First-principles data

Task: estimate the rev-vdW-DF2 result for Cp/Mo(111) (A = 1.2 nm²) (remark: not checked against measurements).
Answer: average formation energy per adsorbate at a coverage of 0.8 nm⁻², relative to gas-phase CH4 and H2 3.61 eV, average formation energy per adsorbate at a coverage of 1.7 nm⁻², relative to gas-phase CH4 and H2 3.80 eV, average formation energy per adsorbate at a coverage of 2.5 nm⁻², relative to gas-phase CH4 and H2 3.90 eV, average formation energy per adsorbate at a coverage of 3.3 nm⁻², relative to gas-phase CH4 and H2 4.04 eV and average formation energy per adsorbate at a coverage of 4.2 nm⁻², relative to gas-phase CH4 and H2 4.49 eV

Task: estimate the optB88-vdW//rev-vdW-DF2 result for an adlayer of CHC on Ru(0001) (1.02 nm² cell).
Answer: average formation energy per adsorbate at a coverage of 1.0 nm⁻², relative to gas-phase CH4 and H2 1.96 eV, average formation energy per adsorbate at a coverage of 2.9 nm⁻², relative to gas-phase CH4 and H2 2.03 eV, average formation energy per adsorbate at a coverage of 3.9 nm⁻², relative to gas-phase CH4 and H2 2.09 eV, average formation energy per adsorbate at a coverage of 4.9 nm⁻², relative to gas-phase CH4 and H2 2.25 eV, average formation energy per adsorbate at a coverage of 5.9 nm⁻², relative to gas-phase CH4 and H2 2.35 eV and average formation energy per adsorbate at a coverage of 6.9 nm⁻², relative to gas-phase CH4 and H2 2.49 eV